Simulation summary

HfO2/SiO2 on Si(001) (model 2), O atom (bonded to 2 Si at 1.63 to 1.67 Å with an angle of 130°; 3.3 Å from the defect's centre; 1.1 Å into the amorphous SiO2 from the Si/SiO2 interface at the channel's lower face) at a Si dangling bond (backed by three Si) (charge 0; spin moment 1 μB; 0.6 Å into the Si from the Si/SiO2 interface at the channel's lower face) in a stack / HSE06 ΔSCF (remark: atoms' shifts narrowly missed their lab check; one small model of the interface; the mean of any spin-split line) / O 1s XPS chemical shift from the mean line inside the amorphous SiO2 on the top face of the channel in the defect-free stack: -1.05 eV